Task: estimate the PET-MAD-S 1.6 (machine-learned potential) result for TiIrHgAl (F-43m).
Answer: bulk modulus K 164 GPa

Task: estimate the PBEsol result for CaRhAl (P-62m, hexagonal).
Answer: bulk modulus K 91 GPa

Task: estimate the PBEsol result for LiAlS2 (I-42d, tetragonal).
Answer: bulk modulus K 48 GPa

Task: estimate the PET-MAD-S 1.6 (machine-learned potential) result for MgHgTe2 (P3m1).
Answer: bulk modulus K 37 GPa